Q: What does r2SCAN give for Al3In3As4P2 in Cm (at 1.5 GPa)?
A: The longest In bond length in the first coordination shell is 2.655 Å and the volumetric strain is -2.028 %.

Q: What does PBEsol give for Zr4HfAlN6 in C2/m (-0.5% biaxial strain in the (001) plane)?
A: The density of states N(E) averaged over approximately EF ± 0.4 eV is 0.279 states/eV per atom, the E_strain is 0.795 meV atom⁻¹ and the average in-plane stress (tensile positive) is -1.936 GPa.

Task: estimate the r2SCAN result for Zn4NaAs3 in P4/mmm.
Answer: computed band gap 0.4 eV

Task: estimate the HISS+SOC result for Ga4InAlCu2La2 in Pmm2.
Answer: computed band gap 0.0 eV

Task: estimate the MACE-MPA-0+D3(BJ) (machine-learned potential) result for HfLiScSe4 in Imma.
Answer: Hill-averaged shear modulus GH 17.29 GPa, Young's modulus (Voigt–Reuss–Hill average) 46.35 GPa, Poisson's ratio (Hill) 0.341, aggregate compressional wave velocity VP 3.619 km s⁻¹, transverse sound velocity vt of the polycrystalline aggregate 1.779 km s⁻¹ and θD from the mean sound velocity 207.0 K

Task: estimate the r2SCAN-L result for Ti3Si5Ge in C2.
Answer: average volume per atom 14 Å3/atom

Q: What does MACE-MPA-0 (machine-learned potential) give for CaY2GaO in P4/mmm?
A: The ΔHf is -1.5 eV/atom.

Q: What does PBEsol give for Mn6SSeTe4 in P3m1?
A: The average volume per atom is 28 Å3/atom.

Task: estimate the r2SCAN result for CuAgBaSb2 in P4/nmm.
Answer: computed band gap 0.0 eV

Task: estimate the r2SCAN result for Al4PtNiIr4Mn2Nb4 in I-42m.
Answer: density of states N(E) averaged over approximately EF ± 0.4 eV 0.531 states/eV per atom

Q: What does PBEsol give for GeSi2C2Sn in I-4m2?
A: The density of states N(E) averaged over approximately EF ± 0.2 eV is 0.185 states/eV per atom.

Q: What does PET-MAD-S 1.6 (machine-learned potential) give for Nb2B3 in Cmcm?
A: The average volume per atom is 10 Å3/atom.

Task: estimate the SOGGA result for HfZr2Pd4Ge2Si2 in Immm.
Answer: density of states N(E) averaged over approximately EF ± 0.4 eV 0.353 states/eV per atom

Task: estimate the SevenNet-l3i5 (machine-learned potential) result for MoHf2 in C2/m (remark: doubtful: it relaxed to a cell whose proportions differ from the given one's by over 8%).
Answer: Hill-averaged shear modulus GH 28.48 GPa, Young's modulus (Voigt–Reuss–Hill average) 80.05 GPa, Poisson's ratio (Hill) 0.405, aggregate compressional wave velocity VP 3.779 km s⁻¹, transverse sound velocity vt of the polycrystalline aggregate 1.507 km s⁻¹ and θD from the mean sound velocity 187.3 K

Q: What does r2SCAN+D3(BJ) give for In2Sb2Se3Te3 in P2/m (on the lattice of Bi2Sb2Se3Te3)?
A: The computed band gap is 0.0 eV.

Q: What does PBEsol give for Ga2AuTa in P4/mmm?
A: The elastic stiffness coefficient c13 is 127.8 GPa, the elastic stiffness coefficient c33 is 218.3 GPa, the elastic stiffness coefficient c44 is 53.03 GPa, the Poisson's ratio (Hill) is 0.365, the aggregate compressional wave velocity VP is 4.138 km s⁻¹ and the transverse sound velocity vt of the polycrystalline aggregate is 1.909 km s⁻¹.

Q: What does LDA give for Ag13In3 in Amm2 (-1% uniaxial strain along [100])?
A: The density of states N(E) averaged over approximately EF ± 0.4 eV is 0.297 states/eV per atom.

Q: What does r2SCAN give for Ni9Pt in P-6m2 (spins ferromagnetic)?
A: The net magnetization is 0.6 Bohr magnetons per atom.

Task: estimate the PBEsol result for GaAlPd5Ca in Cmcm.
Answer: average volume per atom 15 Å3/atom

Task: estimate the r2SCAN result for Zn2Os4HfGe in P4/mmm.
Answer: ΔHf 0.0 eV/atom

Task: estimate the HSE06 result for AlGa2N2P in P3m1 (at 10 GPa).
Answer: computed band gap 0.0 eV

Task: estimate the AM05 result for PtCo2SiGe in Amm2 (at 6 GPa).
Answer: net magnetization 0.0 Bohr magnetons per atom

Q: What does HISS give for gamma-MoC (+5.4% shear strain between [0001] and [11-20])?
A: The density of states N(E) averaged over approximately EF ± 0.2 eV is 0.144 states/eV per atom, the E_strain is 28.99 meV atom⁻¹ and the stress in shear is 17.00 GPa.

Task: estimate the PBEsol result for RhCoAs2 in Pmn21.
Answer: ΔHf -0.4 eV/atom